r2SCAN+rVV10 gives CsIr₄Al₃Si (space group P4/nmm) a formation energy of -0.81 eV/atom.

r²SCAN predicts that a (10-11)-oriented Pd₂₀In₄B₃ surface (space group P-3m1) has a work function of 4.80 eV.